Computed values

With r2SCAN+rVV10, we obtain for a Cd_i^{0} center in trigonal Ag3C6CdKN6 (P312, No. 149) (34-atom supercell, referenced to the pure elements) (remark: doubtful: it includes the strain energy of another functional's geometry) a formation energy E_f of 1.0 eV. Calculations on a V_Sc^{0} center (site 2 of 2) in tetragonal S4Sc3 (I4/mmm, No. 139) (35-site supercell, μ_Sc at the Sc-rich limit) with PBEsol yield a formation energy E_f of 3.7 eV. With HSE06, we obtain for an O_i^{0} center in triclinic Al5InP2Sb4 (P1, No. 1) (36-atom supercell, referenced to the pure elements) (remark: doubtful: it includes the strain energy of another functional's geometry) a formation energy E_f of -2.7 eV. Calculations on a V_Po^{0} center in zincblende PoZn (32-site supercell, μ_Po at the Po-rich limit) with PET-MAD-S 1.6 (machine-learned potential) yield a formation energy E_f of 3.5 eV. With TM, we obtain for a neutral Al-on-Ni antisite in NiAl5 (I4/mcm) (48-atom cell, Ni-rich) (remark: doubtful) a formation energy E_f of 3.0 eV. With LDA, we obtain for an Ag_Se^{0} center (3-fold site) in a sheet of AgBSe2 (32-atom supercell, referenced to the pure elements) (remark: doubtful: it includes the strain energy of another functional's geometry) a formation energy E_f of 2.8 eV. Calculations on a V_Pd^{0} center (site 2 of 3) in orthorhombic Nb2Pd5Ru (Pbam, No. 55) (32-atom supercell, referenced to the pure elements) with r2SCAN-L (remark: doubtful: it includes the strain energy of another functional's geometry) yield a formation energy E_f of 1.9 eV. Calculations on a V_Sn^{0} center in cubic Ag7Sn (Fm-3m, No. 225) (32-site supercell, μ_Sn at the Sn-rich limit) with r²SCAN yield a formation energy E_f of 1.0 eV. With PBEsol+D3(BJ), we obtain for a V_In^{0} center (site 2 of 5) in monoclinic In5N2P3 (Cm, No. 8) (30-atom supercell, referenced to the pure elements) (remark: doubtful: it includes the strain energy of another functional's geometry) a formation energy E_f of 2.7 eV. With r²SCAN, we obtain for a V_Zn^{0} center (site 1 of 4) in trigonal HgS2SeZn2 (P3m1, No. 156) (36-atom supercell, referenced to the pure elements) a formation energy E_f of 3.5 eV. Calculations on an Al_Ca^{0} center in trigonal Al3AuCa3Ge2 (P31m, No. 157) (27-atom supercell, referenced to the pure elements) with HSE06 (remark: doubtful: it includes the strain energy of another functional's geometry) yield a formation energy E_f of 2.2 eV. With SevenNet-0 (machine-learned potential), we obtain for an O_i^{0} center in tetragonal IrO4Rb4 (I4/m, No. 87) (36-atom supercell, referenced to the pure elements) (remark: not the ground state) a formation energy E_f of -1.2 eV. Calculations on a Sr_i^{0} center in tetragonal Bi2InSr (P4/mmm, No. 123) (32-atom supercell, referenced to the pure elements) with r2SCAN+SOC (remark: doubtful: it includes the strain energy of another functional's geometry) yield a formation energy E_f of -0.2 eV. With LDA, we obtain for a Ga_As^{0} center (site 2 of 3) in orthorhombic As7Ga8P (Fmm2, No. 42) (32-atom supercell, referenced to the pure elements) (remark: doubtful: it includes the strain energy of another functional's geometry) a formation energy E_f of 1.7 eV. Calculations on an I_i^{0} center in tetragonal Br5Cs2ITh (I4mm, No. 107) (36-atom supercell, referenced to the pure elements) with HSE06 yield a formation energy E_f of 1.3 eV. With PET-MAD-S 1.6+D3(BJ) (machine-learned potential), we obtain for a V_Sb^{0} center (site 5 of 5) in trigonal BiSb5Se2Te7 (P3m1, No. 156) (45-atom supercell, referenced to the pure elements) a formation energy E_f of 1.6 eV.